DFT results

With DD-RSH-CAM, we obtain for SiN (space group Cmc21, no. 36) a calculated lowest direct band-to-band transition energy minus band gap in DD-RSH-CAM of 0.76 eV.
With r2SCAN, we obtain for TlPb3Se3S (space group Pm-3m, no. 221) a density of 8.03 g/cm^3, an energy above the lowest-energy combination of other phases of 27 meV/atom, a cohesive energy of 3.21 eV atom⁻¹ and a DOS(E_F) of 0.24 per eV per atom.
With a learned potential, Reuss's bound at 300 K, on a structure that the potential relaxed and DFT didn't, we obtain for Li2CoO3 (space group Fddd) a Reuss bulk modulus at 300 K from a machine-learning interatomic potential of 120.5 GPa.
With r2SCAN+rVV10, we obtain for ScIn2GaCl6 (space group Fm-3m, no. 225) a net magnetization of 0.0 μ_B/atom.
Calculations on CsNb9S18 (space group P-6m2, no. 187) (wavelength: 555, thickness: 200) with PBEsol yield an a* of -1, a b* (yellowness/blueness) of -12, a C*_ab of 12, a flat-surface absorptance averaged over the solar spectrum of 73 %, a daylight transmittance at a film thickness of 200 nm of 32 % and a photon-energy span of the hyperbolic band of 0.66 eV.
With HSE06, we obtain for Li2Be(CN2)2 (space group P42/mcm, no. 132) a static dielectric constant κ of 5.
Calculations on Ba3MoN3 (space group P63/m, no. 176) with r2SCAN+rVV10 yield a net magnetization of 0.0 μ_B/atom.
Calculations on Ho4Si3S12 (space group R3c) (temperature: 300) with Boltzmann equation in PET-OMat, on a structure that the potential relaxed and DFT didn't yield a relative coherence contribution to the lattice thermal conductivity at 300 K (BTE, machine-learned potential) of 43 %, a four-phonon scattering fraction for heat-carrying phonons at 300 K (BTE, MLIP) of 11 % and a κ-weighted median phonon MFP (MLIP, BTE, 300 K) of 4.1 nm.